Computed values

PBEsol+DMFT run on hexagonal Mn₂Ge in P6₃/mmc finished: largest lasting moment of a d shell in the paramagnet = 3.249 μB, largest instantaneous moment of a d shell = 3.468 μB
PBEsol+DMFT run on ScZrTi2Bi2 in I4mm finished: largest lasting moment of a d shell in the paramagnet = 0.427 μB, largest instantaneous moment of a d shell = 1.717 μB, mass enhancement of the quasiparticles = 1.333
PBEsol+DMFT run on Ba2V3O9 in P21, +1% biaxial strain in the (001) plane finished: largest lasting moment of a d shell in the paramagnet = 0.993 μB, largest instantaneous moment of a d shell = 1.577 μB
PBEsol+DMFT run on tetragonal Mn₂FeAl₃ in P4/mmm finished: largest lasting moment of a d shell in the paramagnet = 2.127 μB, largest instantaneous moment of a d shell = 2.669 μB
PBEsol+DMFT run on cubic ordered Hf₀.₅Zr₀.₅Mn₂ in F4̄3m, +1% uniaxial strain along [110] finished: largest lasting moment of a d shell in the paramagnet = 0.851 μB, largest instantaneous moment of a d shell = 2.190 μB, mass enhancement of the quasiparticles = 1.846
PBEsol+DMFT run on CoGe2 in Fm-3m finished: largest lasting moment of a d shell in the paramagnet = 0.087 μB, largest instantaneous moment of a d shell = 1.330 μB, mass enhancement of the quasiparticles = 1.186
PBEsol+DMFT run on trigonal TiHfV₂N₄ in P3m1 finished: largest lasting moment of a d shell in the paramagnet = 0.406 μB, largest instantaneous moment of a d shell = 1.844 μB, mass enhancement of the quasiparticles = 1.355
PBEsol+DMFT run on orthorhombic NiCo in Fddd finished: largest lasting moment of a d shell in the paramagnet = 1.126 μB, largest instantaneous moment of a d shell = 1.710 μB, mass enhancement of the quasiparticles = 2.759
PBEsol+DMFT run on ZrFe4Au in F-43m, -1.5% biaxial strain in the (001) plane finished: largest lasting moment of a d shell in the paramagnet = 1.565 μB, largest instantaneous moment of a d shell = 2.258 μB, mass enhancement of the quasiparticles = 3.714
PBEsol+DMFT run on trigonal HfMoSi₂C₄ in P3m1, +2% biaxial strain in the (0001) plane finished: largest lasting moment of a d shell in the paramagnet = 0.268 μB, largest instantaneous moment of a d shell = 1.746 μB, mass enhancement of the quasiparticles = 1.204
PBEsol+DMFT run on hexagonal NiSn in P6₃/mmc finished: largest lasting moment of a d shell in the paramagnet = 0.058 μB, largest instantaneous moment of a d shell = 0.970 μB, mass enhancement of the quasiparticles = 1.204
PBEsol+DMFT run on Sr2RuGa in R3m finished: largest lasting moment of a d shell in the paramagnet = 0.112 μB, largest instantaneous moment of a d shell = 1.378 μB, mass enhancement of the quasiparticles = 1.090
PBEsol+DMFT run on monoclinic AgCuN₂ in C2/m finished: largest lasting moment of a d shell in the paramagnet = 0.021 μB, largest instantaneous moment of a d shell = 0.603 μB, mass enhancement of the quasiparticles = 1.006
PBEsol+DMFT run on cubic CoPt₃Si₈ in Pm3̄m finished: largest lasting moment of a d shell in the paramagnet = 0.038 μB, largest instantaneous moment of a d shell = 1.289 μB, mass enhancement of the quasiparticles = 1.018
PBEsol+DMFT run on trigonal Zr₂Ru in P3̄m1 finished: largest lasting moment of a d shell in the paramagnet = 0.059 μB, largest instantaneous moment of a d shell = 1.509 μB, mass enhancement of the quasiparticles = 1.025
PBEsol+DMFT run on NbW in Cmmm finished: largest lasting moment of a d shell in the paramagnet = 0.059 μB, largest instantaneous moment of a d shell = 1.711 μB, mass enhancement of the quasiparticles = 1.047